Calculated properties

According to AM05, monoclinic GaK2BC2 (No. 12) has a DOS near EF (about ±0.4 eV) of 0.164 states/eV per atom.
At the r²SCAN level, trigonal Ga3InP2Sb2 (No. 156) (+1.5% equibiaxial strain in (0001)) shows a volume per atom of 26.5 Å³ per atom.
According to r²SCAN, trigonal Ga3BN2P2 (No. 156) (using the Al3BN2P2 cell parameters) (remark: without LO-TO splitting) has a highest optical phonon frequency at Γ of 891 cm⁻¹.
At the HSE level, ReIn (P6/mmm) shows a volume per atom of 20.3 Å³ per atom.
At the HISS level, Pt2Au (I4/mmm) shows a volume per atom of 15.8 Å³ per atom.
According to HSE, Cu3Mn (R-3m) (remark: not the ground state) has a volume per atom of 13.3 Å³ per atom.
At the r²SCAN level, cubic Sc-Ir-Fe-Ga compound ScIrFeGa (No. 216) (remark: doubtful: the run may have ended in a false, metastable or unconverged electronic or spin state) shows a lowest zone-centre optic mode frequency (negative when imaginary) of -83.85 cm⁻¹.
According to HISS, hexagonal scandium hafnium oxide ScHfO2 (No. 194) (using the ScHfN2 cell parameters) has a computed band gap Eg of 0.00 eV.
At the r²SCAN level, hexagonal rubidium beryllium phosphide RbBeP (No. 187) (remark: doubtful) shows a hole effective mass (harmonic mean over directions) of 0.447 m₀.
According to vdW-DF-cx, TiNiPtAl (F-43m) (at 8 GPa) has a volume per atom of 13.4 Å³ per atom.
According to PET-OMAD-S (machine-learned potential), Li3Hf2ZrSe6 (P-31m) has a volume per atom of 19.2 Å³ per atom.
According to HISS, tetragonal strontium gold germanide SrAuGe3 (No. 107) has a lowest zone-centre optic mode frequency (negative when imaginary) of 76.74 cm⁻¹.
According to SevenNet-l3i5 (machine-learned potential), rhombohedral V-W-Ti compound V2WTi2 (No. 166) has a lowest zone-centre optic mode frequency (negative when imaginary) of 101.0 cm⁻¹.
According to r²SCAN, Ir6Cu3MgZn2 (Cmm2) has a crystallographic density Dx of 15.12 g/cm3, an average nearest-neighbour interatomic distance of 2.626 Å, a unit cell dimension a of 3.856 Å, a unit cell dimension b of 11.55 Å, a c lattice constant of 7.392 Å and an average distance from Zn to its 12 nearest neighbors of 2.693 Å.
According to PET-OMAD-S (machine-learned potential), tetragonal Rh-Sn compound RhSn2 (No. 140) (remark: without LO-TO splitting) has a highest optical phonon frequency at Γ of 220 cm⁻¹.
According to r²SCAN, tetragonal Co-Au-In compound CoAuIn4 (No. 123) has a lowest zone-centre optic mode frequency (negative when imaginary) of 76.68 cm⁻¹.
According to r2SCAN+rVV10, orthorhombic AsNbO4 (No. 36) has a computed Eg (direct) of 2.730 eV.
According to MACE-MPA-0 (machine-learned potential), monoclinic chromium copper selenide CrCuSe4 (No. 10) has a bulk modulus B of 37 GPa.
According to HSE, CoNiZn2 (P4/mmm) (remark: without LO-TO splitting) has a highest optical phonon frequency at Γ of 280 cm⁻¹.
According to GGA-PBEsol, tetragonal beryllium zinc cadmium telluride BeZn2CdTe4 (No. 111) has a static dielectric constant of 11.0.
According to LDA, ZrS2 (R-3m) (at 1.5 GPa) has a computed band gap Eg of 0.43 eV. In experiments on ZrS2 (P-3m1) at ambient pressure, the band gap is 1.82 eV.
According to PET-OMAD-S (machine-learned potential), Zr4Pt4PbGeSn2 (Cm) has a bulk modulus B of 136 GPa.
At the HSE level, monoclinic Sr4GeTeI2 (No. 10) shows a computed Eg (direct) of 0.689 eV.
According to rVV10, monoclinic BiSbAlS4Br (No. 8) (-1.6% equibiaxial strain in (001)) has a lowest zone-centre optic mode frequency (negative when imaginary) of 52.07 cm⁻¹.